Computed values

At the r2SCAN level, Ni2B [I4/mcm] (+0.5% uniaxial strain along [001]) shows a mean transverse strain of -0.137 %.

According to r2SCAN, wurtzite InAs [P6₃mc] (+1% [0001] uniaxial strain) has a mean transverse strain of -0.212 %.

At the PBEsol level, Ga₃Np [P4/mmm] (+1.5% [110] uniaxial strain) (remark: not the ground state) shows a mean transverse strain of -0.358 %.

According to PBEsol, Hf5Mn4Cu [P4/mmm] (-1.2% uniaxial strain along [110]) has a mean transverse strain of 0.460 %.

At the r2SCAN+D3(BJ) level, SnTaHfTe₆ [P3m1] (+2% [112̄0] uniaxial strain) shows a mean transverse strain of -0.529 %.

At the HSE06 level, chalcopyrite AlAgSe₂ [I4̄2d] (+1% [001] uniaxial strain) shows a mean transverse strain of -0.393 %.

At the HSE06 level, ordered AlAs₀.₈Sb₀.₂ [I4̄] (+0.75% [001] uniaxial strain) shows a mean transverse strain of -0.221 %.

At the r2SCAN level, Pb7Se3Te4 [R-3m] (-0.8% uniaxial strain along [0001]) shows a mean transverse strain of 0.271 %.